compound & symmetry & system & method & result \\
\hline
CaAl1.5Ga2.5O7 & C2/c & random alloy & HSE06 & computed E$_{g}$ (with SOC) 4.91 eV; computed bowing constant of the band gap 0.32 eV \\
V5SiC2 & I4/mcm & (102) surface, ending in C over V & r2SCAN & workfunction 4.21 eV \\
Mg8B5N10I & Imma & interstitial H, in the growth that favours it most & r²SCAN with HSE06 band edges & defect formation energy at the valence band maximum (q = +1) -0.90 eV; defect formation energy at the valence band maximum (q = 0) 2.87 eV; defect formation energy at the valence band maximum (q = -1) 4.75 eV \\
PtSn4 & Ccce & (110) surface, ending in Sn over Sn and Pt & r2SCAN & direction-averaged surface stress (tensile positive) 0.3 N/m \\